Calculated properties

* orthorhombic ZrO₂ (Pca2₁): HSE06 hybrid DFT calculated band-gap energy 5.5 eV; vs lab value: ZrO2 (phase not stated): band gap = 5.8 eV (gate oxide)
* tetragonal K₂LiAg₃V₂O₈ (P4̄), +2% biaxial strain in the (001) plane, other dimensions held: HSE06 hybrid DFT calculated band-gap energy 3.1 eV
* rhombohedral Rb₂Sn₂O₃ (R3̄m), +2.4% shear strain between [1-100] and [0001]: PBE0@PBE calculated band-gap energy 2.3 eV
* LiAgAlInS4 (I-4), +1.5% shear strain between [001] and [100]: DD-r²SCANH calculated band-gap energy 3.7 eV